TlZrTaO6 (P42nm); DFT (r2SCAN); nearest neighbours (Ta–O) 1.99 Å; nearest neighbours (Zr–O) 2.09 Å; nearest neighbours (Tl–O) 2.21 Å
Pb2PdO6 (Pnnm); DFT (r2SCAN); nearest neighbours (Pd–O) 1.98 Å; nearest neighbours (Pb–O) 2.14 Å
Ca2MgIr4P3 (P-4m2); DFT (r2SCAN); absorption of a small sphere in water (400 to 700 nm) 16 μm²/μm³; absorption of a small sphere in water (700 to 1350 nm) 5.0 μm²/μm³
LaVN3 (P1); DFT (r2SCAN); mean Bader basin volume (La) 19.9 Å³; mean Bader basin volume (V) 8.4 Å³; mean Bader basin volume (N) 14.6 Å³
Na3Mn3FeS8 (R-3m); DFT (r2SCAN); volume 19.0 Å³ per atom
Sc4Co2Rh (R-3m); DFT (r2SCAN); calculated band gap 0.00 eV
La2Ag4In5 (Immm); DFT (r2SCAN); interband ε2 (0.5 eV) 68; interband ε2 (0.75 eV) 48; interband ε2 (1 eV) 34; interband ε2 (1.25 eV) 35; interband ε2 (1.5 eV) 35; interband ε2 (2 eV) 23
SmTiGe (P4/nmm); DFT (r2SCAN); formation energy -0.78 eV per atom
Y8Si5As (I-4); DFT (r2SCAN); electrons per atom (filled shells, As 4p) 3.9; band centre from the Fermi level (filled shells, As 4p) -3.33 eV
V2WO6 (P42/mnm); hybrid DFT (HSE06); calculated least direct gap 2.26 eV; calculated band gap with spin-orbit coupling 2.18 eV
Ba2Pt2Sn (Immm); DFT (r2SCAN); reflectance (450 nm) 46 %; reflectance (550 nm) 51 %; reflectance (633 nm) 52 %; reflectance (650 nm) 51 %
CsKMo3O10 (P-1); DFT (r2SCAN); formation energy -2.22 eV per atom
Tl2Cu2HfS4 (C2/m); DFT (r2SCAN); r2SCAN gap without the coupling 0.59 eV
TiAl3C3 (P63/mmc); DFT (r2SCAN); absorption of a small sphere in water (400 to 700 nm) 12 μm²/μm³; absorption of a small sphere in water (700 to 1350 nm) 11 μm²/μm³
Ta3Mn4Al (P4/mmm); DFT (r2SCAN); nearest neighbours (Ta–Mn) 2.63 Å; nearest neighbours (Mn–Al) 2.66 Å
NaCaBe2(BO3)2F (Cc); DFT (r2SCAN); shear modulus 57.1 GPa; Young's modulus 138 GPa; Poisson ratio 0.21; density 2.76 g/cm³; hydrostatic bulk modulus 78.1 GPa; universal anisotropy index 0.99
Pd2NiGa (Fmmm); DFT (r2SCAN); states at the Fermi level per eV per atom of its element (Pd 4d) 0.27; states at the Fermi level per eV per atom of its element (Ni 3d) 1.10; states at the Fermi level per eV per atom of its element (Ga 4s) 0.10; states at the Fermi level per eV per atom of its element (Ga 4p) 0.15
CuMnFeO4 (P4122); r2SCAN+U; shear modulus 63.5 GPa; Young's modulus 169 GPa; Poisson ratio 0.33; density 5.41 g/cm³; hydrostatic bulk modulus 169 GPa; universal anisotropy index 0.28
Sr3In4Al2 (C2/m); DFT (r2SCAN); nearest neighbours (In–Al) 2.76 Å; nearest neighbours (Sr–In) 3.38 Å
Sr2MgH6 (P-3m1); DFT (r2SCAN); electrons per atom (filled shells, H 1s) 1.7; band centre from the valence band top (filled shells, H 1s) -2.20 eV
Ba2PdSi (Amm2); DFT (r2SCAN); electrons per atom (filled shells, Ba 5p) 6.0; band centre from the Fermi level (filled shells, Ba 5p) -14.16 eV; electrons per atom (filled shells, Pd 4d) 9.5; band centre from the Fermi level (filled shells, Pd 4d) -3.05 eV; electrons per atom (filled shells, Si 3p) 3.8; band centre from the Fermi level (filled shells, Si 3p) -1.71 eV
ordered SrIn1.5Ga2Al0.5 (P-4m2); DFT (r2SCAN); absorption of a small sphere in water (400 to 700 nm) 11 μm²/μm³; absorption of a small sphere in water (700 to 1350 nm) 4.5 μm²/μm³
CsLiNpBr6 (P-31c); r2SCAN+rVV10 shifted to the HSE06 gap; refractive index at long wavelengths 1.73; electronic permittivity 3.00; refractive index at 589 nm 1.77; birefringence at long wavelengths 0.011; birefringence at 589 nm 0.016; Abbe number 23
Ir2ZrAl (I4/mmm); DFT (r2SCAN) (remark: metallic, and in good metals electrons carry most of the heat); bulk over shear modulus 2.21; longitudinal sound speed 5.25 km/s; transverse sound speed 2.79 km/s; mean sound speed 3.12 km/s; Debye temperature 370 K; minimum lattice thermal conductivity 0.96 W/(m K)
Ca3Sb2 (P-3m1); r2SCAN+rVV10; hole mass (in the ab plane) 1.1 m_e; hole mass (along c) 0.19 m_e
SrZn2GaAl (I4mm); DFT (r2SCAN); mean Bader basin volume (Sr) 19.2 Å³; mean Bader basin volume (Zn) 20.9 Å³; mean Bader basin volume (Ga) 24.6 Å³; mean Bader basin volume (Al) 17.1 Å³
RbPtNpS3 (Cmcm); r2SCAN+rVV10; states at Fermi level with spin-orbit coupling 0.39 per eV per atom
La5SnSb4 (I4/m); r2SCAN+rVV10; nearest neighbours (La–Sb) 3.24 Å; nearest neighbours (La–Sn) 3.26 Å
Mg2Ni3Sn (R-3m); DFT (r2SCAN); permittivity at 633 nm (ε1) -7.1; permittivity at 633 nm (ε2) 14
KCaNdCl6 (P-31c); r2SCAN+rVV10 shifted to the HSE06 gap; refractive index at long wavelengths 1.65; electronic permittivity 2.71; refractive index at 589 nm 1.67; birefringence at long wavelengths 0.022; birefringence at 589 nm 0.024; Abbe number 42
Ba2MnF6 (P-3m1); r2SCAN+U; mean Bader basin volume (Ba) 22.4 Å³; mean Bader basin volume (Mn) 9.8 Å³; mean Bader basin volume (F) 13.5 Å³
Heusler Co2TiAl; DFT (r2SCAN); permittivity at 633 nm (ε1) 15; permittivity at 633 nm (ε2) 20